Computed values

Calculations on gaseous Zr(SH)2 (name: bis(sulfanyl)zirconium) with ωB97X-D3(BJ) (remark: a ground state's spin is unsure) yield a centre-to-ligand Zr–S distance of 2.417 angstrom and a S-Zr-S bond angle of 133 °.
Calculations on gaseous ZrS (name: zirconium monosulfide) with ωB97X-D3(BJ) (remark: a ground state's spin is unsure) yield an interatomic distance d(Zr-S) of 2.151 angstrom.